With transition-state theory on HSE06-D3(BJ)//r2SCAN+rVV10, we obtain for the reaction O-[C8H11O2Si]* + HfCp(NMe2)3 → O-Hf(C5H5)(NMe2)2* + [C8H11O2Si]NMe2 (HfCp(NMe2)3 = (cyclopentadienyl)tris(dimethylamido)hafnium) at a full inhibitor layer of trimethoxy(phenyl)silane (bound by SiPh(OMe)3 + H* → SiC8H11O2* + CH4O; 2.1 per nm²), less one molecule per cell, on amorphous SiO2 with 4.1 OH per nm² (1.45 nm² cell, gas at 10 Pa) (remark: not checked against measurements; an unconfirmed saddle; one patch of a glass that a learned potential made; the reference layer relaxed to a lower form; the slab has a lower form; with estimated vibrations) a base-10 logarithm of the per-site net rate in s⁻¹ at 150 °C, assuming no competing reactions of -14.1, a base-10 logarithm of the per-site net rate in s⁻¹ at 250 °C, assuming no competing reactions of -12.0 and a base-10 logarithm of the per-site net rate in s⁻¹ at 350 °C, assuming no competing reactions of -10.6.
Calculations on the reaction SiBr2N(CH3)2* → N(CH3)2* + SiBr2* on Si-terminated hexagonal MoSi2(10-11) with rev-vdW-DF2 (remark: this method missed its lab check; the saddle has no imaginary mode on a rigid slab; the barrier may be too low, as DFT didn't follow the whole path) yield a forward activation barrier from the adsorbed reactant of 0.44 eV.
With HSE06 band edges on the r2SCAN+rVV10 line-up, we obtain for a metal–ferroelectric–metal stack (P4mm BaTiO₃ (001) film, RhAl (001) electrodes with Rh termination, short-circuited) (16 cation planes thick, ending in TiO2 below and BaO above, CsCl-type RhAl strained to fit the film, abrupt single-domain model, polarized toward the top interface, reached by spontaneous reversal from the opposite polarity) (remark: this method missed its lab check; the electrode is strained by up to 5.7%) an electron barrier height for polarization directed away from the interface of 0.71 eV, an n-type Schottky barrier with polarisation pointing towards the interface of 0.86 eV, a p-type SBH (polarization away from the interface) of 2.63 eV and an EF − EV at the interface that the polarisation points towards of 2.48 eV.
Calculations on the gas-phase dissociative ionization e⁻ + Ni(C2Me2)(CO)3 → Ni(CO)3 + MeC≡CMe⁺ + 2 e⁻ (C2Me2: 2-butyne) with PBE0-D3(BJ)//ωB97X-D3(BJ) (remark: not checked against measurements; the double hybrid and the other functionals disagree) yield a 0 K thermochemical threshold energy of 9.70 eV.
With r2SCAN on HSE06 geometries, we obtain for a Cuᵢ center in α-aluminum(III) oxide (charge +2, spin 1/2, about Ci symmetry, nucleus: Cu with 6 O at 1.93 to 2.06 Å and 2 Al at 2.25 Å, part of the defect and with the most spin) (remark: transition-metal guests' couplings missed their lab check; much of the isotropic part may be the PAW potential's error; the orbital term is left out, and may be large) a Fermi contact contribution to the ⁶³Cu hyperfine coupling of -253 MHz.
Calculations on the surface step cyclo[CH(SiH₃)CHCHCHCH]* → cyclo[CH(SiH₂)CHCHCHCH]* + H* on the Ni-terminated δ-Ni₂Si(100) surface, axes b < a < c with optB88-vdW//rev-vdW-DF2 (remark: not checked against measurements) yield a reaction energy relative to isolated adsorbed species, without coadsorbate interactions of -0.02 eV.
Calculations on the O–La pair (neutral atoms, isolated) (lowest electronic state obtained, classical binary collision, repulsive part of the potential only, lanthanum on oxygen at rest, incident energy in the lab frame) with scalar-relativistic r2SCAN (remark: not checked against measurements; the basis may hold a barely bound electron too tightly) yield a nuclear stopping cross section at 29046 eV of 2310 eV Å².
Calculations on a Mo_Cd center in wurtzite cadmium(II) selenide (space group P6₃mc) (Δμi = 0 for all elements, relative to the elemental phases) with r2SCAN+rVV10 with HSE06 band edges (remark: not checked against measurements) yield a defect formation enthalpy with the Fermi energy at midgap of 2.21 eV and a lowest-formation-energy charge state at midgap of 2 e.
With ωB97M-V//PBE0-D3(BJ), we obtain for gaseous WOCl2 (remark: a ground state's spin is unsure) a ground-state spin degeneracy, 2S+1 of 3.
Calculations on a Zn atom (bonded to 4 O; 2.97 Å from the defect) at an O vacancy holding one H (charge +1; as H on metal; the missing O was bonded to 1 In, 1 Ga and 2 Zn; nearest metals Ga at 1.7 Å, In at 2.2 Å, Zn at 2.9 Å, Zn at 3.0 Å and Zn at 3.0 Å) in non-crystalline In–Ga–Zn oxide with [In]:[Ga]:[Zn] = 3:1:2 with LAK on r2SCAN geometries (remark: such values missed their lab check; a learned potential made the glass; includes a lasting rearrangement of the glass) yield a ⁶⁷Zn C_Q of 28.4 MHz.
Calculations on the gas-phase dissociative ionization e⁻ + nPrOH → C2H5 + CH2OH⁺ + 2 e⁻ (parent molecule: 1-propanol) with B2GP-PLYP-D3(BJ)//ωB97X-D3(BJ) (remark: this method's mean absolute error is over its lab check's limit) yield a 0 K thermochemical threshold energy of 11.04 eV.
With scalar-relativistic CCSD(T), we obtain for the Al–Mn pair (neutral atoms, isolated) (lowest-energy electronic solution found, vs. two non-interacting atoms) (remark: not checked against measurements) a two-body interaction energy at 0.45 Å separation of 909.0 eV, a two-body interaction energy at 0.5 Å separation of 671.2 eV, a two-body interaction energy at 0.6 Å separation of 393.7 eV, a two-body interaction energy at 0.7 Å separation of 248.6 eV, a two-body interaction energy at 0.9 Å separation of 100.0 eV and a two-body interaction energy at 1 Å separation of 62.12 eV.
With PBEsol + Boltzmann transport, we obtain for Rh₂O₃/Rh(110) interface with fcc Rh and a thin melt-quenched Rh₂O₃ layer (layer with 45 atoms nm⁻², mean of 2 structures, cell cross-section 123 Å²) (remark: the same calculation in r2SCAN missed its lab check; a learned potential made the layer) a drift-momentum loss fraction 1 − p on electron scattering (specular = 0) of 0.885, a Δρ·d per surface, thick-film limit, averaged over current directions of 5.31 μΩ cm nm, a dρ/d(1/t) per surface in the thick-film limit, J ∥ [11̄0] of 4.17 μΩ cm nm and a dρ/d(1/t) per surface in the thick-film limit, J ∥ [001] of 6.44 μΩ cm nm.
Calculations on the aqueous conversion of [PbCl2(H2O)] (trigonal pyramidal, singlet) to [PbCl2] (bent, singlet) (balancing H2O in the liquid state) with PBE0-D3(BJ)/SMD//B3LYP-D4 with no outer waters (remark: not checked against measurements) yield a standard free energy change ΔG° at 25 °C of 8.7 kJ mol⁻¹.
With r2SCAN with a full core hole, we obtain for an O atom (of a hydroxyl; neighbours Zn at 2.06 Å (which has 5 O), Ga at 2.08 Å (5 O), In at 2.12 Å (6 O); H at 0.997 Å; 1.0 Å from the defect) at interstitial H (charge +1; as a hydroxyl; nearest metals Zn at 2.5 Å, Ga at 2.5 Å, In at 2.6 Å, Ga at 2.7 Å and In at 2.8 Å) in non-crystalline In–Ga–Zn oxide with [In]:[Ga]:[Zn] = 2:1:1 (convolved with a 1 eV broadening function, energies calibrated on the observed peak of ZnO) (remark: such values missed their lab check; a learned potential made the glass) an O K-edge absorption onset at a cross section of 0.25 Mb of 534.15 eV, an O K-edge XAS centroid (528–548 eV) of 539.58 eV, an O K-edge XANES peak energy (peak 1 of 2) of 537.5 eV and an O K-edge photoabsorption peak location (no. 2 of 2) of 540.0 eV.
Calculations on a Cu_Y center in YAl₃N₄ (space group Cm) (ordered compound, μi set to the pure elements) with rev-vdW-DF2 with HSE06 band edges (remark: not checked against measurements) yield a defect formation enthalpy with the Fermi energy at midgap of 4.12 eV and a lowest-formation-energy charge state at midgap of -1 e.
With DFT-r2SCAN, we obtain for N_O in a-In₂O₃ (charge -1, as a nitride ion, with N bonded to In at 2.03 Å, In at 2.05 Å, In at 2.13 Å, In at 2.15 Å) (remark: a learned potential made the glass) a highest local vibrational mode frequency of the defect (harmonic, frozen host) of 766 cm⁻¹ and a Bader effective charge of that N of -1.55 e.
With HISS, we obtain for a regular Si atom (as a self-trapping site) near the interface of monoclinic HfO2(001) on amorphous SiO2 (4-coordinated site (all O) in amorphous SiO₂, 0.6 Å away from interface 1) (remark: one site in one model; shallow levels aren't counted; includes a wider rearrangement of the stack; the carrier is trapped on other atoms nearby) an equilibrium defect charge state for EF at the monoclinic HfO₂ VBM of 2 e and a q_stable (EF at CBM of m-HfO₂) of -2 e.
Calculations on the gas-phase dissociation SiF2(SMe) → SiF2 + SMe with ωB97M-V//ωB97X-D3(BJ) (remark: not checked against measurements) yield a BDE at 0 K of 1.45 eV.
With r2SCAN+rVV10, we obtain for monoclinic (P21/c) Hf0.5Zr0.5O2 with Sn on 6.25% of the cation sites (stress-free, one quasi-random Hf15Zr15Sn2O64 cell) an average Born effective charge of Sn of 4.57 e, an average Born effective charge of Hf of 5.17 e, an average Born effective charge of Zr of 5.25 e and an average Born effective charge of O of -2.58 e.
Calculations on a free-standing (111) slab of monoclinic (P21/c) Hf₀.₅Zr₀.₅O₂ with 5 cation layers (alternating Hf and Zr planes, 1×2 supercell, clean surfaces) with LDA on r2SCAN+rVV10 geometries (remark: not checked against measurements) yield a γ_surf (mean of both faces) of 1.6 J m⁻², a relative energy ΔE referenced to monoclinic P21/c bulk of 482.7 meV per cation and an absolute value of the vacuum-level discontinuity across the film of 0.01 eV.
With harmonic transition-state theory on rev-vdW-DF2, we obtain for the splitting of surface-bound Al(N(CH₃)₂) into Al and N(CH₃)₂ adsorbates on an Al₃Ta(110) slab terminated by a layer of aluminum (remark: this method missed its lab check on barriers) a log10 of the forward rate constant in s⁻¹ at 200 °C of 10.2, a log10 of the forward rate constant in s⁻¹ at 300 °C of 10.8, a log10 of the forward rate constant in s⁻¹ at 400 °C of 11.3 and a 300 °C reverse rate constant per site at unit coverages, log10(k/s⁻¹) of 7.2.
With PBEsol on HSE06 geometries, we obtain for a Cr_Si center in beta-trisilicon tetranitride (charge -2, spin 2, about Cs symmetry, nucleus: Si with 4 N at 1.64 to 1.76 Å, 2.93 Å from the atom with the most spin, mean of 2 alike) a Voronoi spin population of the atom of 0.039 electrons.
Calculations on a F_As center in ZB indium monoarsenide (neutral charge state, relaxed off-site F, interstitial-vacancy-like configuration) with DFT-r2SCAN yield a length of each of the 2 shortest F–In contacts, counting neighbors of F and of its unrelaxed position of 2.23 Å and a fluorine–indium separation for the 3rd to 4th closest In atoms in the combined coordination environment of F and its starting site of 3.16 Å.
With RPBE//rev-vdW-DF2, we obtain for the surface reaction N₂H₄(ads) + Br(ads) → NH₂NH(ads) + HBr(ads) on Mo(111) (remark: not checked against measurements) a reaction energy relative to isolated adsorbed species, without coadsorbate interactions of 1.30 eV.
Calculations on a Be_Mo center in 2H-moly disulfide (space group P6₃/mmc) with r2SCAN+rVV10 (remark: this charge state isn't settled) yield a Bader charge of the Be atom in charge state -3 of 1.68 e.
With transition-state theory with Eckart tunneling on PBE0-D3(BJ)//ωB97X-D3(BJ), we obtain for the gas-phase reaction between ScCl₃ and atomic H yielding ScCl₂ and HCl by abstraction (remark: not checked against measurements; in ωB97M-V at 300 °C it's limited by the products' separation, so only an upper bound; overstated, as the saddle lies below the reactants) a log10 of the bimolecular rate constant in cm³/(molecule·s) at 100 °C (high-pressure limit) of -18.4, a log10 of the bimolecular rate constant in cm³/(molecule·s) at 200 °C (high-pressure limit) of -16.1, a log10 of the bimolecular rate constant in cm³/(molecule·s) at 300 °C (high-pressure limit) of -14.7 and a log10 of the bimolecular rate constant in cm³/(molecule·s) at 400 °C (high-pressure limit) of -13.7.
With RPBE//rev-vdW-DF2, we obtain for the reaction CHCHCHCHCHCHCCH* → CHCHCHCHCCH* + C2H2* on Al-terminated θ-CuAl2(001) (remark: the surface itself rearranges) a forward activation barrier from the adsorbed reactant of 1.45 eV.
Calculations on the C(C)CHCHCHCH ring adsorbed on Ir(111) with rev-vdW-DF2 yield a q_Bader(ads) of -0.43 e, a work function change upon adsorption at one adsorbate per 1.03 nm² of -1.00 eV and a highest harmonic vibrational frequency of the adsorbate of 3103 cm⁻¹.
With PBE0-D3(BJ)//ωB97X-D3(BJ), we obtain for the gas-phase dissociation AsH2(OiPr) → AsH(OiPr) + H (remark: not checked against measurements) a BDE at 0 K of 2.82 eV.
Calculations on the aqueous cleavage of the Ge-O bond of GeF3-OSiH3 (a cluster model of SiGe's oxide) by HF with H3O⁺ (3 further explicit waters, etchant at 1 mol/L, its parts already together, associative path) with PBE0-D3(BJ)/SMD//B3LYP-D4 (remark: this method missed its lab check; rough, as its top isn't a saddle) yield an activation free energy at 25 °C (largest rise from the reactants or any earlier minimum) of 39.8 kJ mol⁻¹ and a decadic logarithm of the Eyring–Polanyi rate per bond in s⁻¹ at 25 °C with the pre-formed etchant complex at 1 mol dm⁻³ of 5.8.
Calculations on the gas-phase protolysis Mo(CH2CHCH2)Cp(CO)2 + N2H4 → Mo(CH2CHCH2)(NH2NH)(CO)2 + CpH with ωB97M-V//ωB97X-D3(BJ) yield an Eckart transmission coefficient for the highest-energy transition state at 100 °C of 2, an Eckart transmission coefficient for the highest-energy transition state at 200 °C of 1.6, an Eckart transmission coefficient for the highest-energy transition state at 300 °C of 1.4 and an Eckart transmission coefficient for the highest-energy transition state at 400 °C of 1.3.